{"formula": "Ga2GeO5", "sg": "Pbcm", "xc": "DFT-HSE06", "calculated E_gap [eV]": 4.45}